Calculated properties

| compound | case | method | remark | result |
|---|---|---|---|---|
| the reaction AlF* + H* → Al* + HF* on Ru(0001) | - | harmonic transition-state theory on RPBE//rev-vdW-DF2 | only an estimate, as no saddle converged | log10 of the forward rate constant in s⁻¹ at 200 °C, per site at unit coverages -13.1; log10 of the forward rate constant in s⁻¹ at 300 °C, per site at unit coverages -8.3; log10 of the forward rate constant in s⁻¹ at 400 °C, per site at unit coverages -4.8; log₁₀(k_−1/s⁻¹), reverse step, per site with θ = 1 for each reacting adsorbate, T = 300 °C 13.1 |
| surface reaction MoO2F_ads → MoO2_ads + F_ads on Mo(110) with 7.1 × 10¹⁴ cm⁻² of preadsorbed C | simulation cell of 1.12 nm² in the surface plane | harmonic transition-state theory on RPBE//rev-vdW-DF2 | the surface itself rearranges; the layer has a lower arrangement that the search missed; the barrier may be too high, as the path starts above the reactants' lowest state; the search may have missed a lower arrangement of the layer; may include a further rebuilding of the surface; DFT didn't follow the whole path | log10 of the rate constant of the forward reaction in s⁻¹ at 200 °C 2.4; log10 of the rate constant of the forward reaction in s⁻¹ at 300 °C 4.1; log10 of the rate constant of the forward reaction in s⁻¹ at 400 °C 5.3 |